First-principles data

Formula & Symmetry & Case & Method & Remark & Result \\
\hline
Hf1 S1 Se1 & P3m1 & under biaxial strain of +3% in the (0001) plane & HSE06@PBE & - & computed band gap 1.60 eV \\
Ge & - & sheet & GGA-PBEsol & doubtful & work function 4.55 eV \\
Mo2 Se8 Ti1 W1 & P-6m2 & - & GGA-PBEsol & doubtful: it includes the strain energy of another functional's geometry & formation energy -0.74 eV per atom \\
HfSnS2Se2 & C2 & - & PET-OMat-S (machine-learned potential) & without LO-TO splitting & highest zone-center phonon 352 cm⁻¹ \\